| compound | space group | method | computed band gap [eV] |
|---|---|---|---|
| Zn2SnSiO6 | R3 | PBE+SOC | 2.5 |